{"compound": "monoclinic LaAc2NpO8", "space_group": "P2/m", "method": "r²SCAN", "me*[100] [m₀]": 1.6}
{"compound": "monoclinic YScI6", "space_group": "C2", "method": "r2SCAN+rVV10", "effective mass of conduction electrons along a direction inclined 14° to the reciprocal lattice vector a* [m₀]": 1.5, "me*[010] [m₀]": 1.6, "electron mass 14° off the c-axis [m₀]": 2.5}
{"compound": "monoclinic Gd5O4(TeO3)2I3", "space_group": "C2/m", "method": "r²SCAN", "me*[010] [m₀]": 0.88, "electron m* at 9° relative to the a–b plane normal [m₀]": 1.9, "effective mass of electrons at an angle of 9° to the crystallographic a axis [m₀]": 6.0}
{"compound": "monoclinic TlYSiS4", "space_group": "P21/m", "method": "r2SCAN+rVV10", "effective mass of electrons at an angle of 3° to the crystallographic a axis [m₀]": 0.69, "me*[010] [m₀]": 0.73, "electron m* at 3° relative to the a–b plane normal [m₀]": 2.3}
{"compound": "tetragonal Na4SnS4", "space_group": "P-421c", "method": "r²SCAN", "in-plane (ab) electron effective mass [m₀]": 0.37, "electron effective mass along c [m₀]": 0.41}
{"compound": "orthorhombic TlMnScSe3", "space_group": "Cmcm", "method": "r2SCAN+rVV10", "electron effective mass along c [m₀]": 1.3, "me*[100] [m₀]": 2.2, "me*[010] [m₀]": 5.1}
{"compound": "α-TeI", "method": "r2SCAN+rVV10", "electron mass 6° off the c-axis [m₀]": 0.24, "effective mass of electrons at an angle of 8° to the crystallographic b axis [m₀]": 0.28, "effective mass of conduction electrons along a direction inclined 9° to the reciprocal lattice vector a* [m₀]": 0.53}
{"compound": "triclinic Ba(AsF6)2", "space_group": "P-1", "method": "r2SCAN+rVV10", "effective mass of electrons at an angle of 27° to [111] [m₀]": 0.85, "effective mass of electrons at an angle of 24° to the crystallographic b axis [m₀]": 0.89, "effective mass of electrons at an angle of 9° to [11−1] [m₀]": 1.0}
{"compound": "C14H12Br2O2", "space_group": "P-1", "method": "r2SCAN+rVV10", "effective mass of electrons at an angle of 11° to the crystallographic a axis [m₀]": 11, "electron effective mass m* along a direction tilted 15° from the reciprocal axis b* [m₀]": 18, "effective mass of electrons at an angle of 20° to [1−1−1] [m₀]": 32}
{"compound": "triclinic CuZn2F8", "space_group": "P-1", "method": "r2SCAN+rVV10", "effective mass of electrons at an angle of 13° to the crystallographic b axis [m₀]": 21}
{"compound": "orthorhombic Li4TiO4", "space_group": "Cmcm", "method": "r²SCAN", "electron effective mass along c [m₀]": 3.8, "me*[010] [m₀]": 14, "me*[100] [m₀]": 26}
{"compound": "monoclinic NiP4O11", "space_group": "P21/c", "method": "r2SCAN+U", "me* along [101] [m₀]": 3.0}
{"compound": "monoclinic Li5ReO6", "space_group": "C2/m", "method": "r²SCAN", "electron m* at 5° relative to the a–b plane normal [m₀]": 2.4, "me* perpendicular to that axis [m₀]": 1.8}
{"compound": "Tl4I3F", "space_group": "Immm", "method": "r2SCAN+rVV10", "me*[010] [m₀]": 0.21, "me*[100] [m₀]": 0.29, "electron effective mass along c [m₀]": 0.39}
{"compound": "monoclinic C17H16O3", "space_group": "P21", "method": "r2SCAN+rVV10", "me*[010] [m₀]": 1.6, "me* along [101] [m₀]": 1.8}
{"compound": "monoclinic K2NaUTe4", "space_group": "P2/m", "method": "r2SCAN+rVV10", "me*[010] [m₀]": 1.2, "effective mass of electrons at an angle of 9° to the crystallographic a axis [m₀]": 19}
{"compound": "Li2BeTiO4", "space_group": "I-4", "method": "r²SCAN", "in-plane (ab) electron effective mass [m₀]": 23, "electron effective mass along c [m₀]": 14}
{"compound": "monoclinic Na2PuSn3Se6", "space_group": "C2/m", "method": "r2SCAN+rVV10", "me*[010] [m₀]": 2.2, "effective mass of conduction electrons along a direction inclined 2° to the reciprocal lattice vector a* [m₀]": 4.9, "electron mass 2° off the c-axis [m₀]": 13}
{"compound": "orthorhombic KCuBr2", "space_group": "Cmcm", "method": "r2SCAN+rVV10", "me*[100] [m₀]": 0.26, "electron effective mass along c [m₀]": 0.36, "me*[010] [m₀]": 0.39}
{"compound": "orthorhombic Sr2CaBi2", "space_group": "Ibam", "method": "r2SCAN+rVV10", "electron effective mass along c [m₀]": 0.12, "me*[100] [m₀]": 0.13, "me*[010] [m₀]": 0.28}
{"compound": "Ca3N2", "space_group": "R-3c", "method": "r²SCAN", "in-plane (ab) electron effective mass [m₀]": 0.38, "electron effective mass along c [m₀]": 0.22}
{"compound": "C9H12LiNO3", "space_group": "P-1", "method": "r2SCAN+rVV10", "electron m* at 18° relative to the a–b plane normal [m₀]": 1.9, "effective mass of electrons at an angle of 13° to the crystallographic a axis [m₀]": 3.6, "effective mass of electrons at an angle of 16° to the crystallographic b axis [m₀]": 14}
{"compound": "trigonal Rb3BaNi2F9", "space_group": "P-3m1", "method": "r2SCAN+U", "in-plane (ab) electron effective mass [m₀]": 15, "electron effective mass along c [m₀]": 31}
{"compound": "tetragonal BaCaZr2O6", "space_group": "P4/mmm", "method": "r²SCAN", "in-plane (ab) electron effective mass [m₀]": 0.57, "electron effective mass along c [m₀]": 0.58}
{"compound": "Ba3NiON2", "space_group": "P4/mmm", "method": "r²SCAN", "in-plane (ab) electron effective mass [m₀]": 0.64, "electron effective mass along c [m₀]": 0.81}
{"compound": "monoclinic Li2GeAt4", "space_group": "C2/m", "method": "r2SCAN+rVV10", "me*[010] [m₀]": 0.13, "effective mass of electrons at an angle of 6° to the crystallographic a axis [m₀]": 0.28, "electron m* at 6° relative to the a–b plane normal [m₀]": 0.62}
{"compound": "triclinic LiI·2H2O", "space_group": "P-1", "method": "r2SCAN+rVV10", "effective mass of electrons at an angle of 20° to the crystallographic a axis [m₀]": 0.34, "electron m* at 19° relative to the a–b plane normal [m₀]": 0.41, "effective mass of electrons at an angle of 17° to [1−10] [m₀]": 0.47}
{"compound": "monoclinic Ca3Ta2O8", "space_group": "C2/c", "method": "r²SCAN", "effective mass of electrons at an angle of 6° to [10−1] [m₀]": 3.8, "me*[010] [m₀]": 6.1, "me* along [101] [m₀]": 7.7}
{"compound": "monoclinic Rb2Ag2PuS4", "space_group": "C2/m", "method": "r2SCAN+rVV10", "me*[010] [m₀]": 2.9, "me*[100] [m₀]": 14}
{"compound": "orthorhombic Cu3ScO6", "space_group": "Cmmm", "method": "r²SCAN", "electron effective mass along c [m₀]": 1.1, "me*[010] [m₀]": 5.4, "me*[100] [m₀]": 9.3}
{"compound": "monoclinic FeCl2", "space_group": "C2/m", "method": "r2SCAN+U+rVV10", "me*[010] [m₀]": 0.85, "me*[100] [m₀]": 6.0}
{"compound": "rhombohedral KBS2", "space_group": "R-3c", "method": "r²SCAN", "in-plane (ab) electron effective mass [m₀]": 2.8, "electron effective mass along c [m₀]": 4.1}